hybrid DFT (HSE06) predicts that TiRu2Al5 (space group Pmmm) has a theoretical band gap of 0.00 eV.
r²SCAN+rVV10 gives Co6NiTa2V2 (space group #156) a theoretical band gap of 0.00 eV.
M06 gives Ca2SiSe4 (space group #11) (with the lattice vectors of Ca2SiS4) a theoretical band gap of 3.20 eV.
hybrid DFT (HSE06) predicts that Sc2PtPdGa2 (space group #187) (with the lattice vectors of Ti2PtPdGa2) has a theoretical band gap of 0.00 eV.
GW (G0W0@PBE) predicts that KH2PO3Se (space group #8) has a theoretical band gap of 6.54 eV.
HSE12 gives Co2NiPt2 (space group #160) a theoretical band gap of 0.00 eV.
vdW-DF3-opt1 gives nickel diselenide (space group #164) a theoretical band gap of 0.00 eV.
DFT (r2SCAN) gives SrSc2S3O (space group #36) (+2.25% (001) biaxial strain) a theoretical band gap of 1.46 eV.